DFT results

| Crystal | Space group | System | Functional | Remark | Result |
|---|---|---|---|---|---|
| (111) facet of CaF2 | - | reaction Ca* + PMe3(g) → Ca(PMe3)* at a top Ca atom (originally bonded to 7 F), A = 1.52 nm² per surface cell | ωB97M-V//r2SCAN+rVV10 | not checked against measurements | reaction energy of the ligand's uptake -0.58 eV |
| PbF2 (bulk) | Fm-3m | etch reaction PbF2(s) + pyridine(g) → PbF2(py)(g) (py = pyridine) | RPBE//r2SCAN+rVV10 | only r2SCAN+rVV10 has a lab check's verdict | overall reaction energy per atom removed 0.81 eV |
| Ge-substituted ZnO (P63mc, Zn-site dopant fraction 6.25%, dopant concentration 2.6×10²¹ cm⁻³) | - | q = 0 dopants in a periodic supercell, undoped-host r2SCAN lattice parameters, site symmetry Cs, scalar-relativistic | HSE06 on r2SCAN geometries | not checked against measurements; one dopant per cell can't show mixed charge states | number of free carriers per dopant in the host's bands 0.00 |
| Hf(NH)I4 + H → Hf(NH)I3 + HI reaction with all species adsorbed on Hf/N-terminated HfN(100) | - | - | harmonic transition-state theory on r2SCAN+rVV10//rev-vdW-DF2 | the same calculation in rev-vdW-DF2 missed its lab check on barriers; a much lower path may exist; the path's real top is probably higher; only an estimate, as no saddle converged; a reactant or product has no intact minimum | log10 of the forward rate constant in s⁻¹ (200 °C, per site at unit coverages) -13.0; log10 of the forward rate constant in s⁻¹ (300 °C, per site at unit coverages) -8.4; log10 of the forward rate constant in s⁻¹ (400 °C, per site at unit coverages) -5.2 |